DFT results

TiIr2Cu (space group P4/mmm) | PET-OMAD-S (machine-learned potential) | C44: 133.4 GPa | Poisson's ratio from the Hill-averaged bulk and shear moduli: 0.289 | longitudinal sound speed in the polycrystalline material: 5.086 km s⁻¹ | transverse acoustic velocity v_T in polycrystalline form: 2.771 km s⁻¹ | Debye temperature (elastic): 386.6 K
CaAg2Zn2 (space group I4/mmm) | DFT-PBEsol | K_0: 68 GPa
Pd2AuIn4 (space group C2/m) | MACE-MPA-0 (machine-learned potential) (remark: without LO-TO splitting) | highest Γ-point phonon frequency: 147 cm⁻¹
Y2O2S (space group P6_3/mmc) | DFT-PBEsol | lowest optical-branch frequency at the BZ center (negative for an imaginary mode): 73.83 cm⁻¹ | lattice thermal conductivity (κ_xx + κ_yy + κ_zz)/3 at room temperature: 14.83 W m-1 K-1 | κ_L (⊥ c, 300 K): 16.75 W m-1 K-1 | κ_L,c(300 K): 11.01 W m-1 K-1 | average κ_L at room temperature (isotopically pure): 14.90 W m-1 K-1
Bi3AlSe6 (space group R3m) | rVV10 | formation energy: -0.43 eV per atom
Mg2Zn2SeTe3 (space group P-4m2), on the lattice of Cd2Zn2SeTe3 | DFT-PBEsol | calculated minimum direct band gap: 1.546 eV
Ca4Zn4Si3Ge (space group Imm2) | DFT-r2SCAN | Ge–neighbour distance averaged over the 3 closest atoms: 2.451 Å
cubic CaSiO3 perovskite (space group Pm-3m) | MACE-MPA-0+D3(BJ) (machine-learned potential) | lowest optical-branch frequency at the BZ center (negative for an imaginary mode): 238.8 cm⁻¹